Computed values

CrV3W2 (space group Cmmm, no. 65) / r²SCAN / volume: 14.0 Å³/atom
CsYbAlSe3 (space group Cmcm) / r²SCAN+rVV10 / interband ε2 (0.5 eV): 1.6 / interband ε2 (0.75 eV): 2.0 / interband ε2 (1 eV): 1.3 / interband ε2 (1.25 eV): 2.3 / interband ε2 (1.5 eV): 1.6 / interband ε2 (2 eV): 1.2
KNiO8Os2 (space group C2/m, no. 12) / r²SCAN+U / formation energy: -1.27 eV/atom
Br8InPuTl2 (space group P2/m, no. 10) / r²SCAN+rVV10 / electron mass (along [10−1]): 13 m_e / electron mass (along b): 22 m_e
ClNpO2 (space group P2_1/m, no. 11) / r²SCAN+rVV10 / magnetic moment: 0.00 μB/atom
RhSnTm (space group P-62m, no. 189), 119Sn Mössbauer spectrum / r²SCAN / isomer shift against CaSnO3 or SnO2 (Sn): 1.67 mm/s / quadrupole splitting (Sn): 0.87 mm/s / field gradient Vzz (Sn): -9.35 ×10²¹ V/m² / field gradient's asymmetry (Sn): 0.87
BiC2GaY4 (space group P-6m2, no. 187) / r²SCAN / permittivity at 633 nm (ε1): 1.0 / permittivity at 633 nm (ε2): 14
AgMg14Sn (space group P4/mmm, no. 123) / r²SCAN / electrons per atom (filled shells, Ag 4d): 9.9 / band centre from the Fermi level (filled shells, Ag 4d): -5.14 eV / electrons per atom (filled shells, Sn 5s): 1.8 / band centre from the Fermi level (filled shells, Sn 5s): -7.55 eV / electrons per atom (filled shells, Sn 5p): 4.2 / band centre from the Fermi level (filled shells, Sn 5p): -2.95 eV
NiPt9Rh2 (space group P4/mmm, no. 123) / r²SCAN / nearest neighbours (Ni–Pt): 2.72 Å / nearest neighbours (Pt–Pt): 2.72 Å / nearest neighbours (Rh–Pt): 2.75 Å
Pd5AgAu6 (space group Cmmm) / r²SCAN (remark: metallic, and in good metals electrons carry most of the heat) / bulk over shear modulus: 4.08 / longitudinal sound speed: 3.74 km/s / transverse sound speed: 1.61 km/s / mean sound speed: 1.81 km/s / Debye temperature: 213 K / minimum lattice thermal conductivity: 0.60 W/(m K)
NbW5Mo4 (space group P4/mmm) / r²SCAN / interband ε2 (0.5 eV): 60 / interband ε2 (0.75 eV): 31 / interband ε2 (1 eV): 28 / interband ε2 (1.25 eV): 27 / interband ε2 (1.5 eV): 29 / interband ε2 (2 eV): 27
Ga9O2S13Tl3 (space group P-6, no. 174) / r²SCAN / formation energy: -0.96 eV/atom